According to r2SCAN+rVV10, a shorted capacitor of tetragonal (P4mm) KNbO3 (001) between SrO-ended SrMoO3(001) electrodes (17 cation planes thick, ending in NbO2, cubic perovskite SrMoO3 strained to fit the film, abrupt single-domain model, planes counted from the interface that the polarization points away from) (remark: not checked against measurements) has a density of states at the Fermi level in cation plane 13 of 0.66 per eV per cation, a density of states at the Fermi level in cation plane 14 of 0.0071 per eV per cation, a density of states at the Fermi level in cation plane 15 of 0.43 per eV per cation, a density of states at the Fermi level in cation plane 16 of 0.0046 per eV per cation and a density of states at the Fermi level in cation plane 17 of 0.38 per eV per cation.

At the r2SCAN+rVV10 level, a tetragonal P4mm BaTiO3(001) ferroelectric capacitor with Al(001) electrodes under short-circuit boundary conditions (16 cation planes thick, ending in TiO2 below and BaO above, fcc Al strained to fit the film, abrupt single-domain model, polarized away from the top interface, planes counted from the interface that the polarization points away from) (remark: not checked against measurements; an electrode reconstructed) shows a density of states at the Fermi level in cation plane 13 of 0.010 per eV per cation, a density of states at the Fermi level in cation plane 14 of 0.80 per eV per cation, a density of states at the Fermi level in cation plane 15 of 0.015 per eV per cation and a density of states at the Fermi level in cation plane 16 of 1.1 per eV per cation.

According to r2SCAN+rVV10, a (001)-oriented SrRuO3/P4mm-BaTiO3/SrRuO3 heterostructure with SrO-terminated electrodes under short-circuit boundary conditions (film: 17 cation layers, termination: TiO2, biaxial strain: -3%, electrodes: SrRuO3 (cubic perovskite) strained to the film, model: abrupt single-domain, layer order: interface to interface in the direction of P) (remark: not checked against measurements) has a density of states at the Fermi level in cation plane 13 of 3e-05 per eV per cation, a density of states at the Fermi level in cation plane 14 of 3e-06 per eV per cation, a density of states at the Fermi level in cation plane 15 of 0.00064 per eV per cation, a density of states at the Fermi level in cation plane 16 of 0.00058 per eV per cation and a density of states at the Fermi level in cation plane 17 of 0.018 per eV per cation.

At the r2SCAN+rVV10 level, a tetragonal P4mm BaTiO3(001) ferroelectric capacitor with Au(001) electrodes under short-circuit boundary conditions (16 cation planes thick, ending in TiO2 below and BaO above, fcc Au strained to fit the film, abrupt single-domain model, polarized toward the top interface, reached by spontaneous reversal from the opposite polarity, planes counted from the interface that the polarization points away from) (remark: not checked against measurements) shows a density of states at the Fermi level in cation plane 13 of 0.00065 per eV per cation, a density of states at the Fermi level in cation plane 14 of 0.00021 per eV per cation, a density of states at the Fermi level in cation plane 15 of 0.0086 per eV per cation and a density of states at the Fermi level in cation plane 16 of 0.020 per eV per cation.

According to r2SCAN+rVV10, a tetragonal P4mm PbTiO3(001) ferroelectric capacitor with Pt(001) electrodes under short-circuit boundary conditions (17 cation planes thick, ending in TiO2, fcc Pt strained to fit the film, abrupt single-domain model, with Zr in place of all the outermost cations at its top interface, polarized away from the top interface, planes counted from the interface that the polarization points away from) (remark: not checked against measurements) has a density of states at the Fermi level in cation plane 13 of 0.00072 per eV per cation, a density of states at the Fermi level in cation plane 14 of 0.00070 per eV per cation, a density of states at the Fermi level in cation plane 15 of 0.022 per eV per cation, a density of states at the Fermi level in cation plane 16 of 0.042 per eV per cation and a density of states at the Fermi level in cation plane 17 of 0.29 per eV per cation.

At the r2SCAN+rVV10 level, a shorted capacitor of tetragonal (P4mm) KNbO3 (001) between Ir-ended IrAl(001) electrodes (17 cation planes thick, ending in KO, CsCl-type IrAl strained to fit the film, abrupt single-domain model, planes counted from the interface that the polarization points away from) (remark: not checked against measurements; the electrode is strained by up to 6.1%) shows a density of states at the Fermi level in cation plane 13 of 0.00013 per eV per cation, a density of states at the Fermi level in cation plane 14 of 0.017 per eV per cation, a density of states at the Fermi level in cation plane 15 of 0.0023 per eV per cation, a density of states at the Fermi level in cation plane 16 of 0.32 per eV per cation and a density of states at the Fermi level in cation plane 17 of 0.22 per eV per cation.

According to r2SCAN+rVV10, a tetragonal P4mm KNbO3(001) ferroelectric capacitor with Au(001) electrodes under short-circuit boundary conditions (17 cation planes thick, ending in NbO2, fcc Au strained to fit the film, abrupt single-domain model, planes counted from the interface that the polarization points away from) (remark: not checked against measurements) has a density of states at the Fermi level in cation plane 13 of 0.81 per eV per cation, a density of states at the Fermi level in cation plane 14 of 0.0094 per eV per cation, a density of states at the Fermi level in cation plane 15 of 0.58 per eV per cation, a density of states at the Fermi level in cation plane 16 of 0.0066 per eV per cation and a density of states at the Fermi level in cation plane 17 of 0.23 per eV per cation.

At the r2SCAN+rVV10 level, t-PbTiO3(001) (space group P4mm) between Rh-terminated RhAl(001) electrodes in short circuit (16 cation planes thick, ending in TiO2 below and PbO above, CsCl-type RhAl strained to fit the film, abrupt single-domain model, polarized toward the top interface, planes counted from the interface that the polarization points away from) (remark: not checked against measurements; the electrode is strained by up to 7.8%) shows a density of states at the Fermi level in cation plane 13 of 0.00081 per eV per cation, a density of states at the Fermi level in cation plane 14 of 0.0043 per eV per cation, a density of states at the Fermi level in cation plane 15 of 0.027 per eV per cation and a density of states at the Fermi level in cation plane 16 of 0.13 per eV per cation.